First-principles data

Crystal	Symmetry	Theory	Result
Ag2MgCoF6	P21/c	r2SCAN+U	conduction-band effective mass along a 0.47 m0; electron effective mass along the b axis 0.49 m0; effective mass of electrons along the ab-plane normal 0.50 m0
hexagonal Ti3FeRh2Al3	P-62m	DFT (r2SCAN)	distance between the nearest titanium and iron atoms 2.41 angstrom; distance between the nearest titanium and rhodium atoms 2.66 angstrom; distance between the nearest rhodium and aluminum atoms 2.67 angstrom
monoclinic Pb3TiO5	P21	DFT (r2SCAN)	me* 1.10 m0
cubic Sc2IrZn	Fm-3m	DFT (r2SCAN)	volume per atom 17 Å³ per atom